formula & system & theory & remark & result \\
\hline
Hf(NH$_2$)I$_4$* → HfI$_4$* + NH$_2$* on Hf/N-terminated HfN(100) & - & RPBE//rev-vdW-DF2 & this method puts whole depositions too far uphill & reaction energy (each species adsorbed separately) 0.14 eV \\
hydroxylated m-HfO$_2$($\bar{1}$11) with 2.3 terminal and 2.3 bridging OH per nm² & reaction O-H* + SiMeCl3 → O-SiMeCl2* + HCl (first ligand exchange), periodic cell with a 1.31 nm² cross section & HSE06-D3(BJ)//r2SCAN+rVV10 & not checked against measurements & reaction energy (from the separated reactants to the separated products) -1.08 eV; reaction energy (from the separated reactants to the separated products, at the best site found) -1.22 eV; reaction energy (from the separated reactants to the adsorbed products, before desorption) -1.70 eV; desorption energy of the gaseous product 0.62 eV \\
reaction Zr(CH3)(Cp)* → Zr(CH3)* + (Cp)* on Al-terminated D023-ZrAl3(110) & - & optB88-vdW//rev-vdW-DF2 & this method puts whole depositions too far uphill & reaction energy (each species adsorbed separately) 1.48 eV \\
bare GaN(10-10) & etch step *GaBr + HBr(g) → *GaBr-Br + H (on 1 N), where Br is shared with Ga (HBr splitting its H-Br bond; once the site has reacted with 1 HBr), 0.99 nm² cell & RPBE//r2SCAN+rVV10 & not checked against measurements; other bonds change too; the product isn't quite the equation's & reaction energy (from the separated reactants to the product) -2.05 eV \\
surface reaction CHCCHO_ads → CHCCH_ads + O_ads on single-crystal Rh(100) & - & rev-vdW-DF2 & not checked against measurements & reaction energy (each species adsorbed separately) 0.19 eV \\
the reaction Al(N(CH3)2)2Cl* → Al(N(CH3)2)Cl* + N(CH3)2* on Al-terminated NiAl(100) & - & rev-vdW-DF2 & this method puts whole depositions too far uphill & reaction energy (each species adsorbed separately) 0.05 eV \\
P-doped silica glass (PSG, atomic P/Si = 1/8, Si$_{32}$P$_4$O$_{74}$ supercell) & reaction P-O + HBr → P-Br + H-O of one molecule with one P-O bond, one typical site, d(P–O) = 1.56 Å, ∠P–O–Si = 127°, attacked P coordination 4 O, leaving O coordination 1 P + 1 Si & rev-vdW-DF2 on r2SCAN+rVV10 geometries & the same calculation in r2SCAN+rVV10 missed its lab check on reaction energies; the glass is a bond-switching model & reaction energy (from the free gas and the empty glass, negative if favourable) 0.60 eV \\
the reaction cyclo[CH(SiCl3)CHCHCHCH]* → cyclo[CH(SiCl2)CHCHCHCH]* + Cl* on Si/Ti-terminated C54-TiSi2(131) (axes a < b < c) & - & RPBE//rev-vdW-DF2 & not checked against measurements & reaction energy (each species adsorbed separately) -1.74 eV \\
the reaction SiCl2CH3* → CH3* + SiCl2* on Si-terminated HfSi(210) (axes b < c < a) & - & rev-vdW-DF2 & not checked against measurements & reaction energy (each species adsorbed separately) 0.83 eV \\
the reaction CH3NH* → CH3N* + H* on Pt(111) & - & optB88-vdW//rev-vdW-DF2 & not checked against measurements & reaction energy (each species adsorbed separately) -0.22 eV \\
Si$_4$O$_5$N$_2$ in the amorphous state & reaction Si-O + H2 → Si-H + H-O of one molecule with one Si-O bond, single typical site: bond length 1.63 Å, Si under attack with 2 O and 2 N neighbors, departing O with 2 Si neighbors and a bond angle of 152° & rev-vdW-DF2 on r2SCAN+rVV10 geometries & the same calculation in r2SCAN+rVV10 missed its lab check on reaction energies; a learned potential made the glass & reaction energy (from the free gas and the empty glass, negative if favourable) 1.99 eV \\
bond-breaking step N$_2$H$_4$* → NH$_2$NH* + hydrogen adatom on molybdenum (321) with a preadsorbed NH density of 12.6 nm⁻² & 1.11 nm² cell & RPBE//rev-vdW-DF2 & not checked against measurements & reaction energy (each species adsorbed separately) -1.15 eV \\